Q: What does r2SCAN+rVV10 give for Na3La2CeS6 (space group C2/m)?
A: The depth of the other spin channel's band edge below the valence band maximum is 2.01 eV and the opposite-spin CBM relative to the overall CBM is 0.06 eV.

Q: What does r2SCAN+rVV10 give for CsPo2U (space group P63/mmc, hexagonal)?
A: The depth of the other spin channel's band edge below the valence band maximum is 1.29 eV and the opposite-spin CBM relative to the overall CBM is 0.42 eV.